First-principles data

| formula | symmetry | system | method | remark | result |
|---|---|---|---|---|---|
| rhombohedral CaZnSSe | #160 | - | GGA-PBEsol | - | reciprocal of the direction-averaged inverse hole effective mass 0.507 m0 |
| monoclinic CsH3Zn2S2O10 | #12 | - | GGA-PBEsol | - | mass per unit volume 3.570 g/cm³; average nearest-neighbor distance ⟨dNN⟩ 1.498 Å; cell length a 8.754 Å; b-axis lattice constant 6.254 Å; unit-cell parameter c 8.719 Å; β (conventional cell) 106.9 deg |
| MgIr2Sn2 | P-3m1 | - | AM05 | - | volume per atom 18.6 Å3/atom |
| cubic Ba2UCrO6 (barium uranium chromium oxide) | #225 | - | PBEsol+U | - | maximum site-projected spin moment 2.682 μ_B |
| Ti5Ni3Pd3Al | Imm2 | at 3 GPa | r2SCAN meta-GGA | - | average DOS within approximately ±0.4 eV of the Fermi level 1.022 states/eV per atom |
| triclinic Co9AgCu2 intermetallic | #2 | - | GGA-PBEsol | - | cell length a 3.527 Å; b-axis lattice constant 4.340 Å; unit-cell parameter c 9.715 Å; mass per unit volume 9.539 g/cm³; average nearest-neighbor distance ⟨dNN⟩ 2.450 Å |
| orthorhombic In4GaB2Sb7 | #44 | - | MACE-MPA-0 (machine-learned potential) | - | volume per atom 29.4 Å3/atom |
| tetragonal Ta4Ru2NiAl9 intermetallic | #99 | - | HSE06 hybrid DFT | - | lowest q = 0 optical phonon frequency ν_opt (minus sign if imaginary) 56.05 cm^-1 |
| tetragonal ordered ScAgCuIn0.5Ga0.5 | #115 | - | GGA-PBEsol | - | volume per atom 16.5 Å3/atom |
| orthorhombic Na2H11PO8 | #31 | +3% uniaxial strain along [100] | CAM-B3LYP | - | calculated band gap Eg 10.25 eV |
| triclinic C7H5NS5 | #2 | -1.5% uniaxial strain along [100] | r2SCAN+D4 | - | me* 1.67 m0 |
| tetragonal ordered TaNiAl0.5In0.5 | #115 | - | HSE06 hybrid DFT | - | bulk modulus B 168 GPa |
| tetragonal Ba2Ag4Sn3Pb intermetallic | #115 | - | DFT-LDA | - | average DOS within approximately ±0.2 eV of the Fermi level 0.517 states/eV per atom |
| trigonal Ti2VSSe5 | #156 | +1.5% shear strain between [11-20] and [1-100] | OFR2 | - | magnetization M 0.12 μB/atom |
| monoclinic BaYLiSe3 (barium yttrium lithium selenide) | #11 | - | AM05 | - | calculated minimum vertical band gap 1.428 eV |
| Cd2Ge2Sb3P | C2 | - | HSE06 hybrid DFT | - | calculated band gap Eg 0.45 eV |
| TiVO3 | Pm-3m | - | r2SCAN meta-GGA | not the ground state | E_form -2.32 eV atom⁻¹ |
| orthorhombic ordered Zr0.5Ti0.5TaN2 | #25 | +2% biaxial strain in the (001) plane | r2SCAN meta-GGA | - | average DOS within approximately ±0.2 eV of the Fermi level 0.349 states/eV per atom; strain energy per atom 16.90 meV per atom; direction-averaged in-plane stress σip (positive for tension) 12.41 GPa |
| tetragonal Tl2SbBi | #115 | - | GGA-PBEsol | - | volume per atom 38.5 Å3/atom |
| LaTiNbO6 | P-31c | - | HSE06 hybrid DFT | - | cell length a 5.197 Å; unit-cell parameter c 10.33 Å; mass per unit volume 5.166 g/cm³; average nearest-neighbor distance ⟨dNN⟩ 2.010 Å |
| rhombohedral AgSn2Sb (silver tin antimonide) | #166 | -1% biaxial strain in the (0001) plane | vdW-DF3-opt2 | - | average DOS within approximately ±0.2 eV of the Fermi level 0.426 states/eV per atom; average Fermi velocity 9.480 10⁵ m/s |
| tetragonal ordered Zr0.5Ti0.5PdSi | #115 | - | rSCAN | - | volume per atom 17.7 Å3/atom |
| rhombohedral Al2NP | #160 | at 8 GPa | HSE06 hybrid DFT | - | volume per atom 14.1 Å3/atom |
| tetragonal MnFePtNi9 intermetallic | #99 | - | WC | - | magnetization M 0.98 μB/atom |